- BaAs₂ (Pc), free holes: r²SCAN+SOC (remark: The undoped crystal's own electrons and holes change the coefficient by 10 μV/K or more up to 10¹⁹ per cm³ at 600 K and up to 10²⁰ at 900 K, and the second set's often at heavier doping and lower temperature too. Those values, of which some even have their sign reversed, hang on the gap, and on giving electrons and holes the same relaxation time. r2SCAN usually makes a gap too narrow. HSE06 gives these bands a gap of 0.82 eV) Seebeck coefficient α for a doping density of 1e+18/cm³ at 900 K -121 μV/K, Seebeck coefficient α for a doping density of 1e+19/cm³ at 900 K 27 μV/K, Seebeck coefficient α for a doping density of 1e+20/cm³ at 900 K 340 μV/K, Seebeck coefficient α for a doping density of 1e+21/cm³ at 900 K 171 μV/K
- NbTlOBr₄ (C2): r²SCAN+rVV10 ω_max 915 1/cm, highest zone-center longitudinal optical phonon frequency 785 1/cm, DOS-weighted average phonon frequency ω_av 158 1/cm, first-moment Debye temperature 303 K, largest phonon DOS gap 380 1/cm, phonon zero-point energy E_ZP 29.4 meV/atom
- alpha-GaLiSiO₄: r²SCAN (remark: without LO-TO splitting) ω_max(Γ) 1030 1/cm
- SrIn2N2 (P63/mmc): r²SCAN+SOC (remark: The undoped crystal's own electrons and holes change the coefficient by 10 μV/K or more up to 10¹⁹ per cm³ at 900 K, and the second set's often at heavier doping and lower temperature too. Those values hang on the gap, and on giving electrons and holes the same relaxation time. r2SCAN usually makes a gap too narrow. HSE06 gives these bands a gap of 1.12 eV) undoped conductivity σ divided by scattering time τ at 600 K 0.011 ×10¹⁸ per Ω m s, undoped conductivity σ divided by scattering time τ at 900 K 0.14 ×10¹⁸ per Ω m s
- Rb2NaGaF6 (Fm-3m): r²SCAN Rb root mean square displacement (1D RMSD) at 298 K 0.113 Å, Na root mean square displacement (1D RMSD) at 298 K 0.104 Å, Ga root mean square displacement (1D RMSD) at 298 K 0.083 Å, F root mean square displacement (1D RMSD) at 298 K 0.118 Å
- γ-ammonium fluosilicate: r²SCAN+rVV10 (remark: has imaginary modes) most imaginary phonon frequency -187 1/cm, ω_max 3524 1/cm, highest zone-center longitudinal optical phonon frequency 3524 1/cm
- ordered BeTe₀.₆Se₀.₄ (I-4m2), for T = 600 K: r²SCAN lattice thermal conductivity 16 W m-1 K-1, κ_L (isotopically pure) 18 W m-1 K-1, lattice thermal conductivity at a crystallite size of 100 nm 9.5 W m-1 K-1, phononic thermal diffusivity 8.4 mm²/s, volumetric heat capacity at constant volume 1.93 MJ/(m³ K), anharmonic phonon line width in % of frequency (heat-capacity-weighted average) 1.1
- V₂CaSr₂O₈ (R-3m), n-type carriers: r²SCAN+SOC Seebeck coefficient α for a doping density of 1e+18/cm³ at 900 K -808 μV/K, Seebeck coefficient α for a doping density of 1e+19/cm³ at 900 K -610 μV/K, Seebeck coefficient α for a doping density of 1e+20/cm³ at 900 K -412 μV/K, Seebeck coefficient α for a doping density of 1e+21/cm³ at 900 K -215 μV/K
- Sn₂InBi₃Se₈ (C2/m): r²SCAN+rVV10 (remark: without LO-TO splitting) ω_max(Γ) 186 1/cm
- ordered Mg₀.₅Hg₀.₅S (Pmc2₁): r²SCAN vibrational free energy at 50 K 35 meV/atom, vibrational free energy at 100 K 30 meV/atom, vibrational free energy at 200 K 9 meV/atom, vibrational free energy at 298 K -22 meV/atom, vibrational free energy at 600 K -159 meV/atom, vibrational free energy at 1000 K -399 meV/atom
- GaSe₂ (P-1): r²SCAN+SOC (remark: The undoped crystal's own electrons and holes change the coefficient by 10 μV/K or more up to 10¹⁸ per cm³ at 600 K and up to 10¹⁹ at 900 K, and the second set's often at heavier doping and lower temperature too. Those values, of which some even have their sign reversed, hang on the gap, and on giving electrons and holes the same relaxation time. r2SCAN usually makes a gap too narrow. HSE06 gives these bands a gap of 1.34 eV) undoped conductivity σ divided by scattering time τ at 600 K 0.0077 ×10¹⁸ per Ω m s, undoped conductivity σ divided by scattering time τ at 900 K 0.15 ×10¹⁸ per Ω m s
- La2PdO4 (P4/ncc), at 600 K: r²SCAN κ_L along a in a single 100 nm grain 2.6 W m-1 K-1, lattice contribution to the thermal conductivity along b within one grain of size 100 nm 2.6 W m-1 K-1, lattice thermal conductivity along the c axis within a single 100 nm grain 2.7 W m-1 K-1